{"compound": "ZrTiTa2Mo6", "space_group": "Amm2, No. 38", "system": "-1.5% biaxial strain in the (001) plane", "method": "r2SCAN+SOC", "density of electronic states g(E) within roughly 0.2 eV on either side of the Fermi level [states/eV per atom]": 0.810}